{"compound": "MgRu2Sb", "space_group": "Fm-3m", "method": "r²SCAN+rVV10", "average volume per atom [Å³/atom]": 15.1}
{"compound": "CaAl2TaS6", "space_group": "P63/mcm", "method": "r2SCAN meta-GGA", "average volume per atom [Å³/atom]": 21.6}
{"compound": "Ba2La2NbAs5", "space_group": "P21/m", "method": "r2SCAN meta-GGA", "average volume per atom [Å³/atom]": 30.4}
{"compound": "TiNbSn2", "space_group": "R-3m", "method": "r2SCAN meta-GGA", "average volume per atom [Å³/atom]": 20.2}
{"compound": "ScMg3TiSb4", "space_group": "P3", "method": "r²SCAN+rVV10", "average volume per atom [Å³/atom]": 25.6}
{"compound": "Ba3Sr2La10Al6Mo4O35", "space_group": "Immm", "method": "r2SCAN meta-GGA", "average volume per atom [Å³/atom]": 13.0}
{"compound": "Mg2NbN3", "space_group": "Imm2", "method": "r2SCAN meta-GGA", "average volume per atom [Å³/atom]": 10.5}
{"compound": "Cs10CrAs14O4I2", "space_group": "P1", "method": "r²SCAN+rVV10", "average volume per atom [Å³/atom]": 35.9}
{"compound": "Cu4MnFeO6", "space_group": "Cm", "method": "r²SCAN+U", "average volume per atom [Å³/atom]": 11.3}
{"compound": "BaHf5Sn3", "space_group": "Pmmn", "method": "r2SCAN meta-GGA", "average volume per atom [Å³/atom]": 24.5}
{"compound": "CuInGe2P4", "space_group": "I-42m", "method": "r²SCAN+rVV10", "average volume per atom [Å³/atom]": 20.4}
{"compound": "YHf3N3", "space_group": "P21/m", "method": "r2SCAN meta-GGA", "average volume per atom [Å³/atom]": 14.0}
{"compound": "Sr2AlAsO6", "space_group": "P63mc", "method": "r2SCAN meta-GGA", "average volume per atom [Å³/atom]": 11.4}
{"compound": "Mg2VO3", "space_group": "C2/m", "method": "r²SCAN+U", "average volume per atom [Å³/atom]": 9.6}
{"compound": "Ag4P3", "space_group": "P1", "method": "r²SCAN+rVV10", "average volume per atom [Å³/atom]": 18.0}
{"compound": "Nd2Tb4O8(O2)", "space_group": "P2/m", "method": "r2SCAN meta-GGA", "average volume per atom [Å³/atom]": 14.1}